Calculated properties

| Compound | Symmetry | Case | Functional | Remark | Result |
|---|---|---|---|---|---|
| 3C-SiC (F-43m) with Bi on 0.926% of the Si sites (4.5×10²⁰ cm⁻³) | - | periodic array of neutral dopants, at the undoped r2SCAN lattice, no spin-orbit coupling | DFT-r2SCAN | not checked against measurements | Fermi energy measured from the bottom of the conduction band in the dopant-free host with as many added electrons and a uniform neutralizing background 0.305 eV |
| O-covered Ru(0001) at a coverage of 7.9 O atoms/nm², starting from the clean surface | - | 0.76 nm² supercell | r²SCAN+rVV10 | - | initial-state mean Bader charge of the surface ruthenium atoms that go on to bond 1 added O -0.06 e; final-state mean Bader charge of surface ruthenium bonded to 1 added O 0.28 e; initial mean bond distance to back-bonded Ru neighbors, intact bonds, for surface Ru that takes up 1 added O 2.656 Å; mean bond distance from surface Ru carrying 1 added O to its back-bonded Ru neighbors, intact bonds, after modification 2.666 Å |
| gas-phase reaction CF3CHCHC(CF3)O → CF3CHCHCO + CF3 | - | - | ωB97M-V//PBE0-D3(BJ) | not checked against measurements | 298 K enthalpy of reaction 328.8 kJ mol⁻¹ |
| octafluorocyclobutane adsorbed on hydroxylated hexagonal La2O3(0001), with 10.0 OH per nm² | - | intact molecule, surface coverage 0.83 nm^-2 | r²SCAN+rVV10 | one of several forms of this termination; the surface is metastable, as it has a lower form; a bond of the surface opens | shortest adsorbate–surface F–La distance 2.94 Å; maximum change in C–F bond length upon adsorption -0.012 Å |
| bare, unpassivated (-111) surface of the monoclinic polymorph of ZrO2 | - | N atom (bonded to 2 C and Hf, and to Zr of the surface; one of 2 alike) of intact adsorbed Hf(NEtMe)4, at a coverage of 0.75/nm² | r²SCAN on r²SCAN+rVV10 geometries | - | ground-state Bader charge of N -1.30 e; Bader charge on N in the core-hole state, including the charge of the hole -1.22 e; change in adsorbate Bader electron population from the ground state to the core-hole state (overestimates electron transfer) 0.22; max–min spread in initial-state N 1s chemical shifts among like atoms 0.30 eV |
| InGaZnO4 (IGZO) | P2/m | interstitial B, cation-ordered structure, lowest-energy configuration along the migration path | DFT-HSE06 | a rival form or path lies close; not checked against measurements | V_rel (q = +3, E_F = VBM) 20.3 Å3; relaxation volume in charge state +3 with the Fermi level at the conduction band minimum 31.4 Å3 |
| S at the Σ13 (320)[001] symmetric tilt grain boundary in fcc Cu | - | most stable site, one solute atom per 0.69 nm² | DFT-r2SCAN | - | shortest S-Cu distance from the solute 2.23 Å; Bader charge on the S solute atom -0.80 e; Voronoi polyhedral volume of the S solute atom 11.1 Å3 |
| amorphous HfO2 with 6.7 OH per nm² | - | C atom (bonded to O and 2 C, and to O of the surface) of intact adsorbed acetone, coverage 0.84 per nm² | r²SCAN ΔSCF on r²SCAN+rVV10 geometries | its lab check passed, but had no case like this; one small patch, and a learned potential made the glass; a bond of the surface opens | BE(C 1s) relative to E_vac of the surface prior to adsorption (single-line experimental calibration) 292.54 eV |
| CsCl-type PdAl | - | r2SCAN-relaxed structure | HSE06 + Boltzmann transport with a constant mean free path | the same calculation in r2SCAN missed its lab check | apparent carrier density 1/(e·abs(⟨R_H⟩)) at 295 K 9.52 ×10²² cm⁻³; Hall mobility at 295 K normalized to a 1 nm mean free path 0.809 cm2/V·s |
| wurtzite AlN with In on 12.5% of the cation sites and Y on 12.5% of the cation sites | - | stress-free, one quasi-random Al36In6Y6N48 cell | DFT-PBEsol | the same calculation in r2SCAN+rVV10 missed its lab check | square of the thickness-mode electromechanical coupling factor k_t 9.5 % |
| gas-phase dissociation WCp2⁻ → WCp + Cp⁻ | - | - | ωB97M-V//ωB97X-D3(BJ) | not checked against measurements; a ground state's spin is unsure; a structure keeps a stray imaginary mode | ΔE_diss(0 K) 4.62 eV |
| low-cristobalite SiO2(101) (single-silanol coverage: 4.9 nm⁻²) | - | band of the O-H stretch of OH bonded to Si (2 modes per cell) at the reacting site before the step O-H* + Mo(NtBu)2(NMe2)2 → O-Mo(NtBu)2(NMe2)* + HNMe2, 1.6 nm² surface cell | rev-vdW-DF2 | such values missed their lab check in r2SCAN+rVV10 | harmonic band position averaged over modes with intensities as weights 3622 cm⁻¹ |
| reaction Ni(CH2CHCH2)(Cp)* → Ni(Cp)* + CH2CHCH2* on Si-terminated NiSi2(111) | - | - | rev-vdW-DF2 | this method missed its lab check; DFT didn't follow the whole path | activation barrier relative to the adsorbed reactant 0.31 eV; energy of the activated complex relative to the reactant in the gas phase -1.41 eV |
| c-indium oxide | - | Cr at the In position, charge 0, spin 3/2, on the In site with 6 O at a mean 2.18 Å, about S6 symmetry, nucleus: O with 4 In at 2.13 to 2.22 Å, 4.02 Å from the atom with the most spin, mean of 6 alike | DFT-HSE06 | - | isotropic ¹⁷O hyperfine constant A_iso -0.23 MHz; anisotropic ¹⁷O hyperfine coupling constant b (A∥ = a + 2b) -0.17 MHz; electric quadrupole interaction constant eQV_zz/h of O-17 1.51 MHz; nuclear quadrupole coupling asymmetry η 0.46; net unpaired spin inside the atomic Voronoi polyhedron 0.000 electrons |
| product complex of the gas-phase reaction Hf(CH3O)(MeCp)2(CH3) + Si(OH)(NH2)3 → Hf(OSi(NH2)3)(CH3O)(MeCp)(CH3) + MeCpH | - | singlet; second reactant: a molecular model of a silanol on nitride; surface modeled: silicon nitride; MeCpH: 1-methylcyclopentadiene | PW6B95-D3(BJ)//ωB97X-D3(BJ) | not checked against measurements | enthalpy relative to the separated reactants at 298 K -43.7 kJ mol⁻¹ |
| layered hexagonal (held flat) AlN with Mg on 8.33% of the cation sites and Ta on 4.17% of the cation sites | - | stress-free, one quasi-random Al42Mg4Ta2N48 cell | r²SCAN+rVV10 | - | average QTAIM atomic charge of Al 2.52 e; average QTAIM atomic charge of Mg 1.71 e; average QTAIM atomic charge of Ta 2.56 e; average QTAIM atomic charge of N -2.46 e |
| CaGaSn | P63/mmc | r2SCAN-relaxed structure | DFT-HSE06 | - | average Fermi velocity 6.34 ×10⁵ m/s |
| β-Si3N4(0001) with 6.0 OH and 6.0 NH per nm² | - | reaction O-H* + Ru(EtCp)2 → O-Ru(EtCp)* + EtCpH (Ru(EtCp)2 = bis(ethylcyclopentadienyl)ruthenium) at a full inhibitor layer of (dimethylamino)trimethylsilane (bound by SiMe3(NMe2) + H* → SiC3H9* + C2H7N; 2.0 per nm²), 1.50 nm² cell | HSE06-D3(BJ)//r²SCAN+rVV10 | not checked against measurements; the slab has a lower form | reaction energy before product desorption, relative to the separated reactants 2.69 eV; reaction energy including product desorption, relative to the separated reactants 2.72 eV |
| gas-phase reaction W(NtBu)2(NH2)2 → W(NtBu)2(NH2) + NH2 | - | - | a collision-limit estimate on ωB97M(2)//PBE0-D3(BJ) | not checked against measurements | log10(k∞,max/s⁻¹) at 200 °C -25.5; log10(k∞,max/s⁻¹) at 300 °C -17.9; log10(k∞,max/s⁻¹) at 400 °C -12.5 |
| Ta(N(CH3)2)3(NH2) adsorbed on N-terminated ε-TaN(10-11) | - | - | r²SCAN+rVV10//rev-vdW-DF2 | the same calculation in rev-vdW-DF2 missed its lab check | formation energy relative to Ta(s), CH4(g), NH3(g) and H2(g) 0.47 eV |
| Hf in place of one Mo atom 5.0 Å below the Si-terminated tetragonal MoSi2(112) surface | - | - | rev-vdW-DF2 | this method missed its lab check on pure metals | substitutional energy of Hf at the Mo site (μ_Hf and μ_Mo from the pure solids) 1.06 eV |
| a-GeS2 | - | one Ar atom | r²SCAN on r²SCAN+rVV10 geometries | not checked against measurements; a learned potential made the glass; in some cells the top is approximate, as no saddle converged, or what the saddle joins is unconfirmed, or the barrier is only a lower bound for its path | gas permeation barrier, taken as the maximum insertion energy along the easiest path through the glass with respect to the free gas (median of 5 supercells) 0.78 eV; median diffusion barrier over 5 cells (highest point on the lowest-barrier path through the glass, relative to the lowest-energy site) 0.82 eV |
| AlN (wurtzite), O content 6.25% of anion sites, compensating cation vacancies 2.08% of cation sites | - | (0001)-oriented film, +2% biaxial strain, Al47N45O3 supercell | HSE06 on r²SCAN+rVV10 geometries | this method missed its lab check | computed VBM–CBM gap (counting any defect levels) 4.4 eV |
| reaction TiBr4(g) + 3/2 Si2H6(g) → TiSi(s) + 2 SiBr2(g) + 9/2 H2(g) | - | - | rev-vdW-DF2 | this method missed its lab check, putting depositions too far uphill | electronic contribution to the reaction energy 2.52 eV; ΔG_rxn (200 °C, each gas at 1 bar) 0.04 eV; ΔG_rxn (300 °C, each gas at 1 bar) -0.42 eV; ΔG_rxn (400 °C, each gas at 1 bar) -0.89 eV |
| amorphous In-Ga-Zn oxide (In:Ga:Zn = 1:2:1) | - | Zn atom (neighbours O at 1.91, 1.94, 1.97 and 1.99 Å; nearest metal Ga at 2.85 Å), defect-free, quenched sample 4 | HSE06 ΔSCF on r²SCAN geometries | not checked against measurements; a learned potential made the glass | ΔE_B(Zn 2p) with respect to the pristine-film Zn average -0.25 eV |
| Mn-doped Σ7 (321)[-111] symmetric tilt grain boundary of fcc Ir | - | 1.21 solute atoms/nm² | DFT-r2SCAN | this method missed its lab check; the functionals disagree on the sign | segregation energy at the most stable site, relative to the most stable site in bulk Ir (negative = bound) -0.06 eV |
| 3C-SiC (F-43m) at a substitutional N doping level of 7.6×10²⁰/cm³ (1.56% of C sites) | - | periodic charge-neutral doping, pristine r2SCAN lattice constants, SOC not included | TASK on r²SCAN geometries | not checked against measurements | free electrons per dopant 1 |
| wurtzite ZnO containing 25 at.% beryllium relative to total cations | - | fully relaxed, one Zn36Be12O48 SQS, lowest unconstrained polarization switching pathway found for 48 f.u. | r²SCAN+rVV10 | not checked against measurements | polarization reversal barrier 52.3 meV per formula unit |
| InNbS2 | P-6m2 | r2SCAN-relaxed structure | LAK + Boltzmann transport with a constant mean free path | the same calculation in r2SCAN missed its lab check | apparent carrier density 1/(e·abs(⟨R_H⟩)) at 295 K 3.82 ×10²² cm⁻³; Hall mobility at 295 K normalized to a 1 nm mean free path 0.643 cm2/V·s |
| polar orthorhombic (Pca21) ZrO2 with Y on 12.5% of the cation sites and W on 6.25% of the cation sites | - | stress-free, one quasi-random Zr26Y4W2O64 cell | r²SCAN+rVV10 | - | Z*(Y), mean 4.07 e; Z*(Zr), mean 5.38 e; Z*(W), mean 6.62 e; Z*(O), mean -2.65 e |
| adlayer of CH3CH(CH2)CH3 on Al-terminated γ-TiAl(110) | - | supercell area of 1.37 nm² | optB88-vdW//rev-vdW-DF2 | not checked against measurements | average formation energy per adsorbed species at 0.7 per square nanometre, relative to CH4 and H2 in the gas phase 2.30 eV |
| the gas-phase dissociative ionization e⁻ + TiCl3(OMe) → TiCl3 + OCH3⁺ (rearranged) + 2 e⁻ | - | - | B2GP-PLYP-D3(BJ)//ωB97X-D3(BJ) | not checked against measurements | 0 K thermochemical limit for the reaction 11.46 eV |